Crystal, System, Functional, Remark, Result
the reaction Mo(CH2CHCH2)(CO)2* → Mo(CH2CHCH2)(CO)* + CO* on Mo(111), -, harmonic transition-state theory on r2SCAN+rVV10//rev-vdW-DF2, the same calculation in rev-vdW-DF2 missed its lab check on barriers; a lower minimum than the products' lies just after the saddle, "lg(k_rev/s⁻¹) at 300 °C, site-normalised, unit coverages 12.3"
the reaction Al(CH3)2Cl* → Al(CH3)Cl* + CH3* on Al/Co-terminated CoAl(110) precovered with 3.3 PF3 per nm², 0.91 nm² cell, rev-vdW-DF2, -, "breaking Al-C bond distance at the TS 2.17 Å; rigid-slab imaginary frequency at the first-order saddle point, given as a positive number 81 cm^-1; q_Bader(ads) at the TS 0.02 e; zero-point energy contribution to the forward activation barrier 0.00 eV"
"capacitor at V = 0 (film: wurtzite AlN (0001), both electrodes: RuO₂ (101) with O termination)", "8 cation planes thick, rutile RuO2 strained to fit the film, single domain, polarized from bottom to top, with one N moved from the film's outermost layer into the electrode at the top interface, one per 50 Å², neutral cell", r2SCAN+rVV10, not checked against measurements; an electrode reconstructed, shortest vacancy–O distance after geometry optimization 2.55 Å; shortest vacancy–N distance after geometry optimization 2.94 Å; shortest vacancy–Al distance after geometry optimization 1.83 Å; optimised nearest-neighbour separation of the displaced nitrogen from ruthenium 1.86 Å; optimised nearest-neighbour separation of the displaced nitrogen from oxygen 1.33 Å
β-silicon nitride, "Ge substituting for Si next to Hf substituting for Si, charge -1, spin 1/2, about C1 symmetry, nucleus: Si with 4 N at 1.68 to 1.78 Å, 2.89 Å from the atom with the most spin, the lower in isotropic coupling's size of 2 such", r2SCAN on HSE06 geometries, this charge is never the stable one, Voronoi atomic spin population ρ 0.108 electrons